Simulation summary

We ran r2SCAN on PBEsol geometries on antisite disorder in TiSi2 (Cmcm) (long-range order parameter 0.91, where 1 is ordered and 0 random) and found that its approximate Ti share of the projected DOS at the Fermi level is 83 % and its approximate Si share of the projected DOS at the Fermi level is 17 %.
We ran r2SCAN-D4/SMD//B3LYP-D4 on Si–N bond scission by aqueous HF in the presence of H3O⁺ for the SiH(NH2)2–NHSiH3 cluster model of H-rich SiN_x or polysilazane (1 M pre-complexed etchant, +3 explicit H2O, associative route) (remark: this method missed its lab check) and found that its Gibbs energy ΔG at 25 °C of the third intermediate (an adduct) referenced to infinitely separated reactants is -136.0 kJ/mol, its fourth transition-state free energy with respect to infinitely separated reactants (silicon–nitrogen bond cleavage, 25 °C) is -116.7 kJ/mol and its free energy of the product complex with respect to the isolated reactants at 25 °C is -144.3 kJ/mol.
We ran r2SCAN+rVV10 on Mn-substituted polar orthorhombic HfO2 with Mn on 9.38% of cation sites and 4.69% of the O sites vacant to compensate it (zero external stress, one special quasi-random Hf29Mn3O61 cell, domain-wall-free switching with interchange of the spacer and polar layers) (remark: this method missed its lab check; the polar phase is strongly distorted; real films switch at far lower fields) and found that its theoretical intrinsic coercivity from the steepest slope of the polarization-reversal path, forward is 9.1 MV/cm and its intrinsic Ec from the steepest slope of the path (backward) is 3.2 MV/cm.
We ran r2SCAN on r2SCAN+rVV10 geometries on a Cl atom (in Cl2Sn; bonded to Sn, and to Si of the surface; one of 2 alike) of reacted SnCl4 (split into Cl2Sn (on Si) and 2 × Cl (on Si)) on pristine p(2×2)-reconstructed Si(100) with buckled dimers (adsorbed at a surface density of 0.85 × 10¹⁴ per cm²) (remark: other products may be lower) and found that its Bader atomic charge q(Cl) in the electronic ground state is -0.71 e, its Cl Bader charge (core-hole state, incl. hole charge) is -0.06 e, its Bader electrons gained by the adsorbate upon core-hole creation (overestimates the charge transfer) is 0.28 and its spread of initial-state Cl 2p3/2 binding-energy shifts over like sites (maximum minus minimum) is 0.25 eV.
When monoclinic HfO2 of space group P21/c doped with Gd (6.25% of cation sites) and Ti (3.12% of cation sites), compensated by vacancies on 1.56% of O sites (fully relaxed, single Hf29Gd2TiO63 SQS) is calculated with HSE06 hybrid DFT, the mean strain-clamped static permittivity, electronic plus ionic is 17.3, the lowest principal static dielectric constant at constant strain is 15.1, the intermediate principal static κ at fixed strain is 17.7 and the largest eigenvalue of the static dielectric tensor at fixed strain is 19.1.
When a Zn atom (bonded to 4 O at 1.90 to 2.05 Å) in In-Ga-Zn oxide (amorphous, 2:1:3 metal atomic ratio) (defect-free quenched configuration #2) is calculated with HSE06 on r2SCAN geometries (remark: such values missed their lab check; a learned potential made the glass), the QCC C_Q for Zn-67 is -22.5 MHz.
When the reaction SiHCl3(g) → SiHCl2* + Cl* (dissociative adsorption) at the two atoms of one dimer (bare Si and bare Si) on Si(001)-(2×1) with H on the surrounding sites and one Ga atom in the nearest non-bonded equivalent top-layer site (bare Ga (no H), cell area 2.36 nm²) is calculated with transition-state theory on rev-vdW-DF2//r2SCAN+rVV10 (remark: r2SCAN+rVV10 missed its lab check on barriers), the log10 of the surface reaction rate constant in s⁻¹, starting from the adsorbed state, at 800 °C is 10.9 and the log10 of the surface reaction rate constant in s⁻¹, starting from the adsorbed state, at 1000 °C is 11.0.
When Mo(CO)6 adsorbed on a full inhibitor layer of pivalic acid (bound by tBuCOOH → C5H9O* + O* + ½ H2; 2.6 per nm²), less one molecule per cell, on bare (110) face of molybdenum (1.54 nm² surface unit cell, gas-phase pressure of 10 Pa) is calculated with transition-state theory on r2SCAN+rVV10 (remark: not checked against measurements; with estimated vibrations), the log10 of the fractional coverage of physisorbed or chemisorbed intact molecules in equilibrium with the gas at 250 °C, not counting reactions is -7.3.
When the gas-phase ligand exchange Rh(CH2CHCHCH2)Cp + AlH3 → RhH(CH2CHCHCH2) + AlH2Cp is calculated with ωB97M-V//ωB97X-D3(BJ) (remark: not checked against measurements; one step's saddle wasn't found in DFT), the H(TS) − ΣH(isolated starting reactants) at 298 K for step 1 of 2 on the singlet path is 17.6 kJ/mol.
When a substitutional Fe impurity at the Si site (FeSi) in sinoite (Si2N2O) (charge -1, spin 5/2, about C1 symmetry, nucleus: Fe with 1 O at 1.82 Å and 3 N at 1.89 to 1.91 Å, part of the defect and with the most spin) is calculated with r2SCAN on HSE06 geometries (remark: transition-metal guests' couplings missed their lab check; the orbital term is left out, and may be large), the ⁵⁷Fe Fermi contact coupling is -12.5 MHz and the b(⁵⁷Fe) in A∥ = a + 2b is -0.16 MHz.
We ran r2SCAN meta-GGA on the vacancy left by removing one Al atom from the Al/Rh-terminated (110) surface of CsCl-type RhAl (unreconstructed surface) (remark: not checked against measurements) and found that its ν0 along [001] from the Vineyard formula is 7.3 THz and its TS imaginary frequency, magnitude, [001] direction is 3.8 THz.
When CH2C(C)CCHCHC* → CCHCHC* + CH2CC* on Ru(0001) is calculated with rev-vdW-DF2 (remark: this method missed its lab check), the activation barrier relative to the adsorbed reactant is 0.71 eV.
When Co-doped m-Hf0.5Zr0.5O2 (P21/c), 6.25 cat% Co, with 3.12% compensating O vacancies (fully relaxed, single Hf15Zr15Co2O62 SQS) is calculated with HSE06 hybrid DFT, the mean strain-clamped static permittivity, electronic plus ionic is 17.6, the lowest principal static dielectric constant at constant strain is 15.2, the intermediate principal static κ at fixed strain is 18.5 and the largest eigenvalue of the static dielectric tensor at fixed strain is 19.3.
When the gas-phase ion-pair formation e⁻ + BHEt → BEt⁺ (rearranged) + H⁻ + e⁻ is calculated with PBE0-D3(BJ)//ωB97X-D3(BJ) (remark: not checked against measurements), the thermochemical onset at 0 K is 10.94 eV.
When one Ti atom on free-standing monolayer 1H-MoS2 with one S vacancy in the upper face, at 6% biaxial tension is calculated with RPBE on r2SCAN+rVV10 geometries (remark: not checked against measurements; leaving the opening costs more), the through-layer migration barrier for an atom landing on the upper face, relative to its landing site is 1.03 eV, the Eb(bottom→top) through the sheet, referenced to the landing site is 1.03 eV and the penetration barrier through the sheet from the most stable site is 1.26 eV.
We ran RPBE ΔSCF on r2SCAN+rVV10 geometries on a C atom (in C5H14AlO; bonded to H, O and 2 C) of reacted AlMe2(OiPr) (turned into C5H14AlO (with H from the slab, on O)) on TiN(111) with a mixed O/OH termination (O:OH = 2:1) filling all sites of the next N layer (adsorbed at a surface density of 1.08 × 10¹⁴ per cm²) (remark: its lab check passed, but had no case like this; an idealized termination; other products may be lower; the hole is probably overscreened in this small cell) and found that its binding energy of the C 1s photoemission line (zero at the Fermi level, calibrated using one measured line) is 287.86 eV.
We ran r2SCAN+rVV10//rev-vdW-DF2 on the elementary step N2O* + * → N2* + O* on Co(0001) (remark: not checked against measurements) and found that its ΔE_rxn (species adsorbed separately) is -2.91 eV.
When Zr-substituted polar orthorhombic HfO2 (25% of cation sites) with plane-by-plane dopant filling of adjacent cation planes normal to the Pca2_1 c axis (unstrained Hf24Zr8O64 supercell) is calculated with HSE06 hybrid DFT, the mean strain-clamped static permittivity, electronic plus ionic is 21.7, the εa at fixed strain (static, long axis) is 19.0, the ε22^S (static) is 23.6 and the static k value along the polar c axis at fixed strain is 22.4.
We ran ωB97M-V/SMD//B3LYP-D4 on the first intermediate in the aqueous cleavage of the Si-O bond of Si(OH)2-O in the ring Si(OH)2O(SiH2O)4 (a cluster model of SiO2) by water (helped by H3PO4) (3 further explicit waters, etchant at 1 mol/L, associative path; at this point: adduct) and found that its Si–O(leaving group) Wiberg bond index is 0.66, its intrinsic atomic orbital (IAO) charge on the Si center is 1.88 e and its leaving-oxygen IAO charge is -1.01 e.
We ran transition-state theory on ωB97M-V//r2SCAN+rVV10 on the reaction O-Si(nPr)Cl2* + H → O-Si(nPr)Cl* + HCl (ligand's removal by a hydrogen atom; following O-H* + Si(nPr)Cl3 → O-Si(nPr)Cl2* + HCl; the grafted Si is bonded to one O of the surface) on hydroxylated α-cristobalite SiO2(101) with 4.9 single silanols per nm² (slab model with a 1.63 nm² lateral cell) (remark: not checked against measurements) and found that its log₁₀ of the rate of crossing the barrier from the gas, per free site, in s⁻¹, at p = 1 Torr and T = 100 °C is -8.4, its log₁₀ of the rate of crossing the barrier from the gas, per free site, in s⁻¹, at p = 1 Torr and T = 200 °C is -5.5, its log₁₀ of the rate of crossing the barrier from the gas, per free site, in s⁻¹, at p = 1 Torr and T = 300 °C is -3.6 and its log₁₀ of the rate of crossing the barrier from the gas, per free site, in s⁻¹, at p = 1 Torr and T = 400 °C is -2.2.
We ran HSE06 on r2SCAN+rVV10 geometries on layered hexagonal Al0.75Sc0.25N alloyed with Ga (8.33% of the cation sublattice), flat layers imposed (in-plane lattice fixed to that of wurtzite (0001) at +3% biaxial strain, one Al32Sc12Ga4N48 special quasirandom structure) (remark: not checked against measurements) and found that its energy relative to the wz film is 127.8 meV per formula unit.
We ran r2SCAN meta-GGA on an In atom (neighbours O at 2.07, 2.11, 2.13, 2.15 and 2.23 Å; nearest metal Ga at 3.20 Å; 2.54 Å from the defect) at an O vacancy (charge +1; the missing O was bonded to 3 In and 1 Ga; nearest metals Ga at 1.8 Å, In at 2.3 Å, In at 2.5 Å, In at 2.7 Å and Ga at 3.3 Å) in a-InGaZnO4 at a low density of 5.53 g/cm³ (remark: not checked against measurements; a learned potential made the glass; this method's Ga and In couplings were 30 to 70% too small in two measured radicals; the isotropic part lacks core polarization; this form is never the stable one in HSE06) and found that its isotropic part of the ¹¹⁵In hyperfine tensor is 47.8 MHz, its ¹¹⁵In hyperfine coupling tensor principal component (smallest in magnitude) is 45.4 MHz, its middle eigenvalue of the In-115 hyperfine matrix (ordered by magnitude) is 45.7 MHz and its A_max(¹¹⁵In) (hyperfine principal value of largest magnitude) is 52.4 MHz.
When a C atom (in C6H18HfN3; bonded to 3 H and N; one of 6 alike) of the adsorbed product of the step Hf(NMe2)4 → Hf(NMe2)3* + NMe2* on bare monoclinic ZrO2(-111) (coverage 0.75 per nm²) is calculated with r2SCAN ΔSCF on r2SCAN+rVV10 geometries (remark: its lab check passed, but had no case like this; the product may have lower forms), the C 1s BE (vs. E_vac of the adsorbate-free surface, one-point calibration to experiment) is 290.79 eV.
When one Ar atom in hydrogenated amorphous carbon with 36 atomic percent hydrogen (simulated as C96H54) (single-cell bottleneck, center-to-nearest-atom distance 1.6 Å in the pristine glass, closest approach 2.04 Å between Ar and H) is calculated with PBE0-D3(BJ) on r2SCAN+rVV10 geometries (remark: not checked against measurements; the glass is a bond-switching model), the activation energy for permeation, from the gas phase to the top of the easiest path through the glass is 2.29 eV and the diffusion barrier (highest point on the lowest-barrier path through the glass, relative to the lowest-energy site) is 2.25 eV.